Computed values

With r2SCAN meta-GGA, we obtain for the (100) tetragonal MgRh2Ni surface (space group I-4m2) (3.7 Å film) a density of states within about 0.2 eV of the Fermi level of 1.469 states/eV per atom.

With GW (G₀W₀@r2SCAN), we obtain for N at the O position (N_O) in rhombohedral CoB2SnO6 (space group R-3) (1 in 18) a calculated gap between filled and empty levels of 2.422 eV.

Calculations on a (100) surface slab of CaPt2Ga2 (about 8 Å thick (on the ordered crystal's own axes), with Eu for the outermost Ca) with HSE06 hybrid DFT yield a density of states within about 0.2 eV of the Fermi level of 0.370 states/eV per atom, a spin polarisation near the Fermi level of 5.38 % and a largest spin moment on one atom of 6.974 μB.

With HSE06 hybrid DFT, we obtain for the (100) orthorhombic Nb3MoCN2 surface (space group Immm) (6.5 Å film) (remark: doubtful: it includes the strain energy of another functional's geometry) a surface energy of 1.86 J/m².

With AM05, we obtain for rhombohedral Ba3Sr3Ge2O2 (space group R-3m) a volume of 27.8 Å³ per atom.

With r2SCAN+SOC, we obtain for the (010) orthorhombic Mg4La2PtCu surface (space group Amm2) (4.3 Å film) a density of states within about 0.2 eV of the Fermi level of 0.573 states/eV per atom.

Calculations on tetragonal Cs8In4SeCl19 (space group I4/mmm) with SCAN (remark: doubtful: the run may have ended in a false, metastable or unconverged electronic or spin state) yield a calculated widest gap near the Fermi level of 2.384 eV and a calculated gap between filled and empty levels of 0.000 eV.

Calculations on the (110) tetragonal CrRh4 surface (space group I4/m) (12.6 Å film) with v2-sregTM yield a work function of 4.62 eV.

With HISS, we obtain for the (11-20) surface of Pt3Pd2Zn4 (space group P-3m1) (8.5 Å film) a work function of 4.89 eV.

Calculations on trigonal Ta3W2Mo (space group P3m1) with PET-OMat-S (machine-learned potential) yield a shear modulus (Hill average) of 65.21 GPa, a Young's modulus (Hill average) of 178.9 GPa, an elastic constant C11 of 310.3 GPa, an elastic constant C12 of 188.4 GPa, an elastic constant C13 of 190.1 GPa and an elastic constant C33 of 333.5 GPa.

With rVV10, we obtain for tetragonal Cu2CrS4 (space group P-42m) (remark: without LO-TO splitting) a top optical phonon of 452 cm⁻¹.

Calculations on In at the Ge position (In_Ge) (site 5 of 7) in monoclinic ordered Sn0.125Ge0.875Se (space group Pm) (1 in 14) with vdW-DF2 yield a calculated widest gap near the Fermi level of 0.966 eV and a calculated gap between filled and empty levels of 0.000 eV.